Calculated properties

V5Si3B in P63/mcm | r2SCAN meta-GGA | number of 3d electrons per vanadium atom in filled states: 4.1 | normalized first moment of the occupied V 3d projected density of states about EF: -2.37 eV | number of 3p electrons per silicon atom in filled states: 3.0 | normalized first moment of the occupied Si 3p projected density of states about EF: -4.00 eV | number of 2p electrons per boron atom in filled states: 2.5 | normalized first moment of the occupied B 2p projected density of states about EF: -3.99 eV
Zn7Al3 in C2/m | r2SCAN meta-GGA | bare intraband plasma frequency ħω_p: 10.98 eV | lowest bare plasma energy over all polarisations: 10.59 eV | energy of the lowest plasmon mode: 13.56 eV | plasmonic FOM (−Re ε/Im ε) at 633 nm: 3.3 | solar absorptivity of the opaque material: 10 % | T_lum (film thickness 10 nm): 19 %
ordered Cs0.5Rb0.5Te0.5Se1.5 in C2/m | r2SCAN+rVV10 | number of 5p electrons per tellurium atom in filled states: 3.4 | number of 4p electrons per selenium atom in filled states: 4.8 | barycentre of the filled part of the Se 4p band referenced to the valence band edge Ev: -1.18 eV
HfFe2P2 in I4/mmm | r2SCAN meta-GGA | ΔEf: -0.72 eV atom⁻¹
Ba2Bi2O5 in P4/mmm | r2SCAN meta-GGA | onset of interband transitions: 0.65 eV | solar absorptivity of the opaque material: 79 % | T_lum (film thickness 10 nm): 67 % | width of the energy range where the principal components of Re ε differ in sign: 0.03 eV | average interband contribution to Im(ε) in the 800–2500 nm range: 1.0
ZnMn2SnO6 in R3 | r2SCAN+U | Pugh's ratio B/G: 2.70 | compressional wave velocity: 6.59 km s⁻¹ | shear sound velocity: 3.28 km s⁻¹ | Debye velocity: 3.68 km s⁻¹ | TD: 495 K | minimum lattice thermal conductivity: 1.5 W m-1 K-1
Ti3GaC in Cmmm | r2SCAN meta-GGA | Fermi-level DOS projected onto Ti 3d orbitals (per eV per Ti atom): 0.81 | Fermi-level DOS projected onto Ga 4s orbitals (per eV per Ga atom): 0.009 | Fermi-level DOS projected onto Ga 4p orbitals (per eV per Ga atom): 0.064 | Fermi-level DOS projected onto C 2p orbitals (per eV per C atom): 0.045
La2CdB10O19 in C2 | r2SCAN shifted to the HSE06 gap | refractive index along the b axis at 589 nm: 1.69 | refractive index at 589 nm in a direction 38° from the a axis: 1.71 | n (λ = 589 nm, E at 40° to c): 1.75